Calculated properties

PBEsol on HSE06 geometries predicts that the Mg-Nb pair (Mg_{Hf}–Nb_{Hf}) in monoclinic hafnia in P2₁/c (charge -2, spin 1/2, about C1 symmetry, nucleus: Nb with 7 O at 1.92 to 2.31 Å, part of the defect and with the most spin) (remark: not checked against measurements) has a C_Q(⁹³Nb) of 109 MHz.

DD-PBE0 on HSE06 geometries predicts that Nb on Al's site in alpha-Al2O3 in R-3c (charge +1, spin 1/2, about C1 symmetry, nucleus: Nb with 6 O at 1.90 to 2.09 Å, part of the defect and with the most spin) (remark: not checked against measurements) has a C_Q(⁹³Nb) of -93.6 MHz.

PBEsol on HSE06 geometries gives Al on Sn's site next to Nb on Sn's site in rutile SnO2 in P42/mnm (charge +1, spin 1/2, about Cs symmetry, nucleus: Nb with 6 O at 1.89 to 2.08 Å, part of the defect, 4.69 Å from the atom with the most spin) (remark: not checked against measurements) a C_Q(⁹³Nb) of -62.8 MHz.